DFT results

Task: estimate the r²SCAN+rVV10 result for the reaction Si-O + H2S → Si-SH + H-O of one molecule with one Si-O bond in H-containing amorphous SiOCN (11 at.% H, simulated as Si$_{40}$O$_{40}$N$_{18}$C$_{10}$H$_{14}$) (one site chosen for a low-lying TS, d(Si–O) = 1.63 Å, ∠Si–O–Si = 144°, 4 O on the attacked Si, 2 Si on the leaving O) (remark: the glass is a bond-switching model).
Answer: zero-point energy correction to the pre-reaction complex energy (relative to the free gas and the empty glass) 0.05 eV, transition-state ΔZPE with respect to the free molecule and the bare glass 0.00 eV and zero-point contribution to the energy of reaction (referenced to the isolated molecule and pristine glass) 0.15 eV

Q: What does r²SCAN+rVV10 give for the reaction S-S + H2O → S-OH + H-S of one molecule with one S-S bond in GeS$_{2}$ glass (selected S–S bond, r = 2.06 Å, low TS energy, attacked S bound to 1 S and 1 Ge, leaving S bound to 1 S and 1 Ge at 106° to the bond) (remark: a learned potential made the glass)?
A: The zero-point energy correction to the pre-reaction complex energy (relative to the free gas and the empty glass) is 0.08 eV and the zero-point contribution to the energy of reaction (referenced to the isolated molecule and pristine glass) is 0.02 eV.

Task: estimate the r²SCAN+rVV10 result for the reaction Ta-N + CH3OH → Ta-OCH3 + H-N of one molecule with one Ta-N bond in amorphous Ta3N5 (at one 2.11 Å bond picked for a low transition state, with the attacked Ta bonded to 6 N, and the leaving N to 4 Ta at angles of 95°, 119° and 148° to the bond) (remark: a learned potential made the glass; other bonds change too).
Answer: zero-point energy correction to the pre-reaction complex energy (relative to the free gas and the empty glass) 0.11 eV

Task: estimate the r²SCAN+rVV10 result for the reaction Si-O + H2S → Si-SH + H-O of one molecule with one Si-O bond in amorphous HfSiO4 (at one 1.61 Å bond picked for a low transition state and for a low product, with the attacked Si bonded to 4 O, and the leaving O to 1 Si and 1 Hf at an angle of 137° to the bond) (remark: a learned potential made the glass; other bonds change too).
Answer: zero-point energy correction to the pre-reaction complex energy (relative to the free gas and the empty glass) 0.09 eV

Q: What does r²SCAN+rVV10 give for the reaction Si-CH3 + CH3OH → Si-OCH3 + CH4 of one molecule with one Si-CH3 bond in Si$_{40}$C$_{44}$H$_{60}$ model of a-SiC:H at 42 at% H (reacting bond Si–C, d = 1.87 Å, one site picked for a low TS, attacked Si: 1 H, 3 C neighbours, leaving C: 3 H, 1 Si neighbours at 107°, 112°, 114° to the bond) (remark: the glass is a bond-switching model)?
A: The zero-point energy correction to the pre-reaction complex energy (relative to the free gas and the empty glass) is 0.07 eV, the transition-state ΔZPE with respect to the free molecule and the bare glass is -0.07 eV and the reaction zero-point correction ΔZPE (vs. free gas and empty glass, by-product outgassed) is -0.02 eV.